Relaxed structures from a DFT study of interstitial H near the interface of SiO2 on Si(001) under 1.5% biaxial compression

They can include metastable forms and reference structures, such as a clean host or a free molecule. Learned potentials proposed many of the starting structures, and made any amorphous part.

A periodic cell (H7O69Si133, charge -1), relaxed in r2SCAN:
209
Lattice="10.7253 0 0 0 10.7253 0 0.5164 0.1638 30.357" pbc="T T T"
O 2.779 8.079 0.125
O 8.189 2.683 0.216
Si 4.378 4.036 0.61
Si 1.634 6.995 0.596
Si 3.888 9.195 0.616
Si 1.286 1.312 0.707
Si 7.154 1.53 0.778
Si 9.302 3.745 0.806
Si 7.345 7.274 0.774
Si 9.019 8.972 0.777
Si 2.793 5.321 1.829
Si 2.81 0.066 1.969
Si 8.22 5.454 1.983
Si 0.119 8.098 1.993
Si 5.501 8.106 1.957
Si 5.617 2.737 2.075
Si 8.201 10.697 2.135
Si 0.041 2.598 2.18
Si 1.485 4.041 3.333
Si 4.167 6.665 3.273
Si 4.184 1.382 3.357
Si 6.909 4.115 3.429
Si 9.591 6.707 3.408
Si 6.749 9.435 3.443
Si 1.466 9.451 3.37
Si 9.507 1.271 3.563
Si 2.835 2.722 4.723
Si 2.837 8.048 4.671
Si 8.177 8.064 4.731
Si 5.469 0.062 4.812
Si 8.191 2.721 4.817
Si 0.19 5.37 4.774
Si 5.496 5.408 4.756
Si 0.181 10.709 4.864
Si 4.168 4.052 6.126
Si 1.523 6.737 6.119
Si 6.851 6.741 6.137
Si 4.138 9.391 6.122
Si 1.523 1.388 6.151
Si 6.834 1.392 6.175
Si 9.57 4.04 6.162
Si 9.511 9.374 6.161
Si 0.177 2.704 7.539
Si 5.501 2.732 7.529
Si 2.847 5.399 7.512
Si 8.206 5.39 7.503
Si 0.156 8.05 7.504
Si 5.511 8.088 7.51
Si 2.84 10.755 7.517
Si 8.192 10.755 7.522
Si 4.185 1.374 8.897
Si 9.544 1.363 8.902
Si 1.518 4.051 8.903
Si 6.87 4.057 8.89
Si 4.184 6.741 8.897
Si 9.552 6.717 8.888
Si 1.476 9.422 8.87
Si 6.845 9.427 8.904
Si 2.828 8.105 10.243
Si 8.201 8.063 10.244
Si 5.53 0.067 10.287
Si 2.863 2.714 10.282
Si 8.201 2.709 10.272
Si 5.543 5.402 10.262
Si 10.892 5.384 10.264
Si 10.881 10.744 10.274
Si 1.515 1.359 11.635
Si 9.548 4.05 11.641
Si 4.233 4.057 11.649
Si 1.509 6.743 11.614
Si 9.52 9.397 11.633
Si 4.158 9.46 11.626
Si 6.871 1.394 11.693
Si 6.88 6.734 11.652
Si 10.918 2.72 12.979
Si 2.906 5.448 12.966
Si 8.206 5.372 13.041
Si 10.834 8.021 12.987
Si 5.53 8.131 12.953
Si 8.209 10.734 13.034
Si 5.54 2.742 13.097
Si 2.844 10.777 13.059
Si 1.593 4.074 14.271
Si 1.452 9.351 14.321
Si 9.596 1.353 14.352
Si 9.517 6.708 14.442
Si 4.249 6.809 14.356
Si 6.81 9.421 14.413
Si 4.144 1.449 14.462
Si 6.903 4.084 14.509
Si 10.947 5.33 15.671
Si 2.82 8.08 15.707
Si 10.829 10.604 15.732
Si 8.319 2.679 15.786
Si 2.755 2.768 15.782
Si 5.59 5.56 15.818
Si 8.092 8.009 15.799
Si 5.492 10.803 15.806
O 1.137 0.534 16.812
Si 3.999 4.343 16.946
Si 10.114 3.605 16.971
Si 1.758 6.451 17.014
Si 7.149 1.136 17.122
Si 3.993 9.531 17.092
Si 9.229 9.548 17.067
Si 6.759 6.928 17.421
Si 1.016 1.979 17.601
O 2.9 5.415 17.556
O 8.149 10.658 17.607
H 3.13 10.446 17.875
O 4.895 3.824 18.21
H 9.689 4.098 18.291
O 1.069 7.071 18.356
O 9.801 8.814 18.421
O 6.617 1.854 18.494
O 2.299 2.311 18.585
Si 5.301 8.371 18.59
O 10.579 1.428 18.744
Si 6.127 3.281 19.071
O 7.397 4.298 19.144
O 9.406 6.26 19.142
Si 10.45 7.502 19.117
Si 7.829 5.865 19.299
H 2.188 2.302 19.54
O 5.913 9.594 19.545
O 4.612 7.341 19.696
Si 10.458 1.24 20.311
O 5.557 3.114 20.568
O 10.867 7.92 20.625
O 8.907 1.127 20.808
O 0.489 10.598 20.802
O 7.555 6.228 20.886
O 4.475 0.751 20.95
O 0.425 2.506 21.041
Si 5.438 10.181 20.982
Si 4.365 7.466 21.293
O 3.004 2.847 21.357
Si 4.511 2.285 21.461
Si 10.674 9.252 21.509
O 2.858 7.006 21.635
O 4.61 9.007 21.736
O 1.319 4.815 21.846
O 9.079 9.42 21.79
O 6.739 10.623 21.822
Si 8.32 10.842 21.928
Si 1.532 3.201 21.961
O 5.356 6.537 22.169
Si 6.867 6 22.332
Si 2.176 5.937 22.624
O 6.867 4.441 22.797
O 0.728 9.083 22.912
O 5.066 2.448 22.982
O 8.641 0.725 23.389
O 3.342 5.123 23.401
O 1.332 2.639 23.46
O 7.569 6.837 23.54
Si 6.095 3.413 23.784
O 1.307 6.673 23.763
H 1.825 3.04 24.183
Si 0.614 8.075 24.159
O 9.807 7.764 24.494
O 7.125 2.495 24.615
Si 7.953 1.121 24.781
O 5.275 4.278 24.887
Si 3.838 4.999 24.92
Si 8.409 7.109 24.893
O 6.97 10.64 25.255
O 1.307 8.74 25.438
O 2.712 4.057 25.618
O 3.947 6.441 25.624
O 8.63 5.713 25.706
O 9.148 1.362 25.842
O 7.709 8.164 25.909
O 5.219 8.742 26.076
Si 6.703 9.384 26.237
H 2.839 10.548 26.299
O 0.717 2.618 26.511
Si 4.351 7.539 26.74
Si 2.045 9.388 26.713
Si 2.008 3.476 26.948
Si 9.937 2.195 26.967
Si 8.822 5.162 27.215
O 9.136 3.572 27.26
O 3.017 8.229 27.335
O 3.068 2.512 27.69
O 5.197 4.099 27.71
O 0.951 9.856 27.805
O 6.866 9.949 27.756
O 1.649 4.721 27.905
O 10.05 5.975 27.921
O 5.194 6.765 27.891
O 5.374 1.405 28.005
O 7.464 5.414 28.044
O 10.076 1.218 28.253
Si 4.534 2.745 28.323
Si 5.899 5.401 28.4
Si 6.098 0.188 28.806
Si 0.566 5.471 28.842
Si 10.803 10.644 28.905
O 1.329 6.666 29.61
O 9.738 9.611 29.556
O 4.999 10.033 29.602
H 7.592 7.206 29.695
O 7.13 0.865 29.835
O 4.432 3.009 29.917
O 10.711 4.398 29.889
O 5.712 5.275 30.011
H 2.319 2.477 30.128
O 0.99 0.379 30.151

A periodic cell (H7O69Si133, net moment 1 μB), relaxed in HSE06:
209
Lattice="10.7253 0 0 0 10.7253 0 0.5164 0.1638 30.357" pbc="T T T"
O 2.786 8.059 0.164
O 8.19 2.675 0.251
Si 4.367 4.029 0.633
Si 1.639 6.977 0.619
Si 1.281 1.285 0.728
Si 3.888 9.176 0.655
Si 7.154 1.522 0.796
Si 9.305 3.733 0.831
Si 7.348 7.26 0.81
Si 9.019 8.96 0.798
Si 2.798 5.315 1.86
Si 2.802 0.043 1.996
Si 8.223 5.44 2.01
Si 0.118 8.083 2.007
Si 5.505 8.092 1.987
Si 5.612 2.724 2.087
Si 8.201 10.686 2.148
Si 0.05 2.587 2.197
Si 4.171 6.654 3.297
Si 4.183 1.367 3.367
Si 1.489 4.03 3.35
Si 6.905 4.102 3.44
Si 9.595 6.694 3.422
Si 1.461 9.433 3.389
Si 6.754 9.427 3.457
Si 9.51 1.259 3.572
Si 2.842 2.711 4.73
Si 2.84 8.037 4.682
Si 8.183 8.055 4.736
Si 5.473 0.054 4.819
Si 8.195 2.711 4.819
Si 0.195 5.361 4.783
Si 5.502 5.397 4.769
Si 0.181 10.699 4.873
Si 4.173 4.041 6.13
Si 1.528 6.726 6.124
Si 6.858 6.734 6.138
Si 4.143 9.382 6.123
Si 1.527 1.38 6.151
Si 6.839 1.383 6.174
Si 9.573 4.031 6.16
Si 9.514 9.363 6.165
Si 0.188 2.703 7.532
Si 5.509 2.723 7.523
Si 2.854 5.391 7.51
Si 8.214 5.384 7.496
Si 0.162 8.04 7.501
Si 5.519 8.082 7.505
Si 2.844 10.746 7.509
Si 8.198 10.748 7.516
Si 4.189 1.365 8.88
Si 9.56 1.357 8.883
Si 1.522 4.053 8.899
Si 6.876 4.053 8.876
Si 4.194 6.732 8.886
Si 9.558 6.708 8.881
Si 1.485 9.411 8.86
Si 6.853 9.421 8.894
Si 8.223 2.711 10.239
Si 5.554 5.398 10.248
Si 2.841 8.096 10.226
Si 8.209 8.057 10.229
Si 5.534 0.063 10.265
Si 2.873 2.71 10.258
Si 0.179 5.392 10.263
Si 10.888 10.733 10.254
Si 1.529 1.348 11.6
Si 6.891 1.396 11.639
Si 4.235 4.054 11.623
Si 9.552 4.053 11.62
Si 6.89 6.73 11.634
Si 1.518 6.76 11.614
Si 4.178 9.44 11.604
Si 9.53 9.39 11.613
Si 10.909 2.689 12.931
Si 2.918 5.444 12.947
Si 5.539 8.112 12.944
Si 5.587 2.761 13.036
Si 8.222 5.383 13.022
Si 10.852 8.052 12.992
Si 8.187 10.715 12.984
Si 2.854 10.757 13.012
Si 1.555 4.069 14.213
Si 9.565 1.337 14.281
Si 4.254 1.373 14.348
Si 4.256 6.794 14.348
Si 1.478 9.383 14.338
Si 9.535 6.721 14.422
Si 6.83 9.4 14.396
Si 6.904 4.109 14.48
Si 3.031 2.903 15.527
Si 10.971 5.341 15.641
Si 8.301 2.67 15.708
Si 2.836 8.074 15.691
Si 10.866 10.716 15.695
Si 5.639 5.604 15.826
Si 8.153 8.051 15.794
Si 5.52 10.771 15.796
O 1.133 0.946 16.613
Si 10.01 3.688 16.927
Si 4.054 4.394 16.968
Si 1.768 6.456 17.001
Si 7.169 1.146 17.083
Si 3.98 9.541 17.073
Si 9.303 9.605 17.06
Si 6.785 7.002 17.428
O 2.903 5.41 17.536
O 8.187 10.69 17.57
Si 0.74 2.061 17.731
H 3.054 10.475 17.759
O 4.864 3.794 18.235
H 9.519 4.208 18.208
O 1.061 7.056 18.336
O 6.66 1.901 18.437
O 2.147 2.511 18.4
O 9.852 8.844 18.402
Si 5.282 8.408 18.602
O 10.506 1.313 18.819
Si 6.145 3.293 19.062
O 7.367 4.359 19.118
Si 10.464 7.525 19.114
O 9.397 6.306 19.15
H 2.259 2.727 19.33
Si 7.822 5.915 19.322
O 5.894 9.62 19.552
O 4.601 7.363 19.69
Si 10.449 1.222 20.418
O 5.605 3.079 20.555
O 10.899 7.945 20.61
O 8.911 1.135 20.918
O 7.566 6.232 20.911
O 0.501 10.605 20.889
O 4.468 0.756 20.955
O 0.442 2.535 21.003
Si 5.423 10.185 21.001
O 3.021 2.893 21.218
Si 4.356 7.471 21.293
Si 4.512 2.297 21.432
Si 10.676 9.235 21.546
O 2.86 6.986 21.635
O 4.581 9.014 21.732
O 9.075 9.393 21.778
O 6.731 10.6 21.838
Si 1.577 3.198 21.925
O 1.333 4.805 21.879
Si 8.309 10.799 21.988
O 5.365 6.562 22.155
Si 6.863 6.007 22.355
Si 2.193 5.931 22.651
O 6.83 4.448 22.801
O 0.712 9.05 22.945
O 5.011 2.481 22.959
O 1.457 2.548 23.388
O 3.364 5.125 23.417
O 8.63 0.618 23.463
O 7.558 6.824 23.572
Si 6.065 3.406 23.778
O 1.326 6.665 23.785
H 1.877 2.969 24.144
Si 0.607 8.047 24.197
O 9.806 7.714 24.508
O 7.105 2.461 24.552
Si 7.919 1.099 24.817
O 5.258 4.237 24.908
Si 3.83 4.974 24.945
Si 8.398 7.1 24.927
O 6.915 10.652 25.312
O 1.282 8.724 25.473
O 2.685 4.036 25.611
O 3.947 6.406 25.656
O 8.608 5.715 25.753
O 9.103 1.381 25.872
O 7.715 8.188 25.914
O 5.216 8.705 26.102
Si 6.682 9.375 26.274
H 2.833 10.521 26.311
O 0.701 2.598 26.513
Si 2.039 9.368 26.741
Si 4.344 7.51 26.768
Si 1.988 3.462 26.949
Si 9.924 2.188 26.99
O 9.142 3.572 27.293
Si 8.815 5.158 27.258
O 3.008 8.203 27.348
O 3.058 2.518 27.697
O 5.205 4.078 27.74
O 0.959 9.842 27.839
O 6.836 9.932 27.792
O 1.617 4.705 27.899
O 5.182 6.739 27.92
O 10.039 5.972 27.965
O 5.344 1.391 28.052
O 7.458 5.403 28.083
O 10.075 1.195 28.259
Si 4.516 2.74 28.35
Si 5.894 5.382 28.431
Si 6.084 0.18 28.843
Si 0.563 5.456 28.864
Si 10.795 10.626 28.927
O 1.349 6.632 29.635
O 9.734 9.591 29.576
H 7.593 7.183 29.734
O 5.001 10.027 29.655
O 7.125 0.865 29.855
O 4.394 3.021 29.939
O 10.715 4.39 29.92
O 5.705 5.263 30.04
H 2.333 2.428 30.142
O 0.96 0.366 30.185

A periodic cell (H7O69Si133, charge -1), relaxed in HSE06:
209
Lattice="10.7253 0 0 0 10.7253 0 0.5164 0.1638 30.357" pbc="T T T"
O 8.191 2.683 0.249
O 2.788 8.071 0.157
Si 4.382 4.043 0.625
Si 1.642 6.988 0.621
Si 3.893 9.186 0.647
Si 1.289 1.3 0.725
Si 7.157 1.529 0.799
Si 9.305 3.741 0.834
Si 7.356 7.273 0.809
Si 9.029 8.974 0.798
Si 2.805 5.324 1.855
Si 2.806 0.052 1.992
Si 8.225 5.45 2.013
Si 0.124 8.092 2.012
Si 5.509 8.101 1.984
Si 5.616 2.735 2.088
Si 0.049 2.591 2.197
Si 8.205 10.695 2.152
Si 1.492 4.037 3.347
Si 4.174 6.663 3.297
Si 4.183 1.378 3.368
Si 6.908 4.11 3.445
Si 9.597 6.703 3.427
Si 1.467 9.442 3.392
Si 6.755 9.434 3.459
Si 9.511 1.268 3.578
Si 2.84 2.719 4.734
Si 2.842 8.044 4.686
Si 8.182 8.062 4.742
Si 5.472 0.062 4.82
Si 8.194 2.718 4.826
Si 0.198 5.366 4.784
Si 5.501 5.404 4.773
Si 0.183 10.705 4.877
Si 4.171 4.049 6.135
Si 1.528 6.733 6.128
Si 6.856 6.739 6.146
Si 4.142 9.39 6.128
Si 1.526 1.386 6.159
Si 6.837 1.39 6.181
Si 9.574 4.038 6.166
Si 9.513 9.371 6.169
Si 0.18 2.704 7.542
Si 5.506 2.73 7.531
Si 2.85 5.396 7.518
Si 8.213 5.388 7.504
Si 0.159 8.047 7.506
Si 5.514 8.087 7.513
Si 2.845 10.754 7.519
Si 8.195 10.754 7.525
Si 4.189 1.373 8.895
Si 9.547 1.362 8.901
Si 1.52 4.052 8.904
Si 6.875 4.056 8.887
Si 4.187 6.741 8.896
Si 9.556 6.716 8.886
Si 1.479 9.421 8.866
Si 6.847 9.427 8.904
Si 2.829 8.105 10.237
Si 8.205 8.063 10.237
Si 5.534 0.067 10.283
Si 2.867 2.713 10.274
Si 8.204 2.708 10.266
Si 5.549 5.402 10.253
Si 10.896 5.386 10.262
Si 10.884 10.742 10.266
Si 1.519 1.356 11.621
Si 4.237 4.058 11.635
Si 9.55 4.05 11.63
Si 1.511 6.748 11.611
Si 6.883 6.734 11.639
Si 9.524 9.396 11.622
Si 4.159 9.46 11.616
Si 6.875 1.395 11.686
Si 2.913 5.449 12.948
Si 5.53 8.129 12.936
Si 10.924 2.721 12.958
Si 8.208 5.374 13.024
Si 10.837 8.029 12.982
Si 8.213 10.731 13.019
Si 2.85 10.78 13.045
Si 5.542 2.745 13.081
Si 1.606 4.068 14.245
Si 9.604 1.354 14.326
Si 4.253 6.807 14.338
Si 1.459 9.363 14.313
Si 4.144 1.456 14.443
Si 9.515 6.709 14.424
Si 6.809 9.417 14.392
Si 6.901 4.092 14.487
Si 10.954 5.323 15.63
Si 8.316 2.677 15.743
Si 2.823 8.076 15.685
Si 10.823 10.612 15.718
Si 2.737 2.751 15.77
Si 5.586 5.557 15.805
Si 8.076 7.998 15.779
Si 5.491 10.8 15.776
O 1.08 0.541 16.843
Si 10.098 3.613 16.93
Si 3.987 4.335 16.919
Si 1.753 6.446 16.983
Si 9.216 9.542 17.029
Si 7.149 1.139 17.082
Si 3.992 9.533 17.063
Si 6.744 6.929 17.413
O 2.896 5.415 17.523
Si 0.964 1.989 17.612
O 8.146 10.661 17.564
H 3.115 10.457 17.817
O 4.886 3.823 18.184
H 9.649 4.138 18.229
O 1.048 7.061 18.316
O 6.621 1.871 18.446
O 9.791 8.806 18.377
O 2.26 2.341 18.562
Si 5.285 8.377 18.579
O 10.542 1.481 18.774
Si 6.118 3.282 19.041
O 7.378 4.308 19.13
O 9.394 6.268 19.134
Si 10.441 7.505 19.084
Si 7.821 5.869 19.295
H 2.164 2.371 19.516
O 5.893 9.595 19.535
O 4.601 7.349 19.688
Si 10.446 1.261 20.337
O 5.548 3.095 20.534
O 10.872 7.941 20.582
O 8.903 1.145 20.848
O 0.478 10.611 20.793
O 4.467 0.744 20.95
O 7.561 6.218 20.886
Si 5.429 10.176 20.976
O 0.424 2.512 21.076
O 3.003 2.852 21.342
Si 4.366 7.466 21.285
Si 4.507 2.282 21.441
Si 10.669 9.257 21.483
O 2.867 6.99 21.632
O 4.6 9.006 21.73
O 9.075 9.416 21.76
O 6.736 10.609 21.808
O 1.324 4.81 21.886
Si 8.313 10.829 21.933
Si 1.545 3.197 21.98
O 5.37 6.553 22.157
Si 6.872 6.003 22.331
Si 2.188 5.941 22.64
O 6.851 4.447 22.796
O 0.715 9.078 22.887
O 5.065 2.45 22.957
O 8.626 0.668 23.411
O 3.353 5.133 23.418
O 1.376 2.618 23.472
O 7.576 6.824 23.549
Si 6.087 3.405 23.77
O 1.329 6.696 23.77
Si 0.613 8.09 24.148
H 1.845 3.038 24.198
O 9.813 7.759 24.486
O 7.126 2.485 24.581
Si 7.947 1.117 24.787
O 5.265 4.241 24.89
Si 3.845 4.99 24.933
Si 8.415 7.116 24.897
O 6.956 10.66 25.296
O 1.291 8.779 25.422
O 2.705 4.067 25.633
O 3.981 6.427 25.633
O 8.642 5.734 25.73
O 9.145 1.386 25.835
O 7.718 8.186 25.899
O 5.228 8.733 26.102
Si 6.704 9.389 26.259
H 2.843 10.548 26.314
O 0.719 2.619 26.524
Si 4.354 7.529 26.75
Si 2.04 9.388 26.709
Si 9.936 2.198 26.969
Si 2.006 3.48 26.96
Si 8.827 5.169 27.233
O 9.143 3.579 27.268
O 3.004 8.213 27.31
O 3.073 2.526 27.7
O 5.217 4.089 27.73
O 0.954 9.846 27.813
O 6.856 9.946 27.781
O 1.636 4.715 27.922
O 5.18 6.754 27.912
O 5.361 1.399 28.045
O 10.05 5.972 27.955
O 7.464 5.424 28.05
O 10.072 1.202 28.239
Si 4.534 2.749 28.344
Si 5.903 5.399 28.416
Si 6.098 0.185 28.835
Si 0.567 5.465 28.869
Si 10.806 10.64 28.907
O 1.343 6.648 29.639
O 9.753 9.61 29.578
O 5.013 10.029 29.643
H 7.605 7.192 29.733
O 7.132 0.869 29.856
O 4.418 3.03 29.932
O 10.712 4.401 29.921
O 5.721 5.274 30.026
O 0.991 0.396 30.144
H 2.353 2.464 30.166
